DFT results

With r2SCAN+rVV10, we obtain for K5CoSeO2 [P4/mmm] a maximum spin magnetic moment on a single atom of 1.754 Bohr magnetons.

Calculations on VInF3 [C2/m] with r²SCAN yield a maximum spin magnetic moment on a single atom of 1.981 Bohr magnetons.

With PBEsol, we obtain for the (110) facet of thortveitite-type cobalt pyroarsenate (9.9-Å-thick slab) a maximum spin magnetic moment on a single atom of 2.526 Bohr magnetons.

With HSE06, we obtain for MgMnZn4Se6 [P-6] a maximum spin magnetic moment on a single atom of 4.486 Bohr magnetons.

Calculations on Cs4RuO4 [I4/m] with r2SCAN+D3(BJ)-ATM (remark: not the ground state) yield a maximum spin magnetic moment on a single atom of 1.149 Bohr magnetons.

Calculations on U3Pd3Sb4 [I-43d] with TASK yield a maximum spin magnetic moment on a single atom of 2.212 Bohr magnetons.

With r2SCAN+rVV10, we obtain for InNiO3 [R3c] a maximum spin magnetic moment on a single atom of 0.997 Bohr magnetons.

With PBEsol, we obtain for the (100) facet of Rb2VCl3F [Immm] (4.2-Å-thick slab) (remark: not the ground state) a maximum spin magnetic moment on a single atom of 2.180 Bohr magnetons.

Calculations on the (010) facet of double perovskite Ca2FeMoO6 (5.5-Å-thick slab) with PBEsol yield a maximum spin magnetic moment on a single atom of 3.182 Bohr magnetons.

Calculations on the neutral indium vacancy (site 1 of 6) in In6AlP5Sb2 [R3m] (supercell size: 42 atoms) with r²SCAN yield a maximum spin magnetic moment on a single atom of 0.082 Bohr magnetons.

Calculations on a (001) film of MnBiSe2Br (about 13 Å thick) with EV93 (remark: not the ground state) yield a maximum spin magnetic moment on a single atom of 4.343 Bohr magnetons.

With M05-2X, we obtain for chlorine-site selenium (2-fold site) in tetragonal perovskite cesium strontium chloride (1-in-18 replacement) (remark: doubtful: differences from other cells or methods may come from unequal k-meshes, smearings or other settings) a maximum spin magnetic moment on a single atom of 0.514 Bohr magnetons.